DFT results

## Al₃BAs₃Sb (Amm2)
OFR2 results
conduction-band effective mass: 0.19 mₑ

## Cs2ZnSi (Cmcm), -2% biaxial strain in the (001) plane
HSEsol+SOC results
conduction-band effective mass: 0.48 mₑ

## C₁₀H₂₄P₂O₄ (C2/m), +2% uniaxial strain along [001], other dimensions held
rVV10 results
conduction-band effective mass: 2.01 mₑ

## CsAsCl₆ (F4̄3m)
SCAN results
conduction-band effective mass: 0.73 mₑ

## Rb2KAu3Bi2 (R-3m), +3% shear strain between [0001] and [11-20]
hybrid DFT (HSE06) results
conduction-band effective mass: 0.38 mₑ

## CsRbCdFeH₆ (P3m1)
hybrid DFT (HSE06) results
conduction-band effective mass: 1.07 mₑ

## ordered Ga₀.₂Al₀.₈N (I4/m)
DFT (r2SCAN) results
conduction-band effective mass: 0.47 mₑ

## Hf2Zr2S5Se3 (Pm), +4.5% shear strain between [100] and [010]
DFT (LDA) results
remark: doubtful: the gap is so narrow that the bands may be inverted
conduction-band effective mass: 0.40 mₑ

## BeTe (F-43m), +1.2% uniaxial strain along [110]
DFT (LDA) results
conduction-band effective mass: 0.35 mₑ

## CdZnGeSe4 (I-4), -1.5% biaxial strain in the (001) plane
TPSS results
conduction-band effective mass: 0.14 mₑ

## In₄Al₂P₅As (P3m1), +1.6% biaxial strain in the (0001) plane
hybrid DFT (HSE06) results
conduction-band effective mass: 0.11 mₑ

## Cs₂PdH₆ (Fm3̄m)
DFT (PBEsol) results
conduction-band effective mass: 1.03 mₑ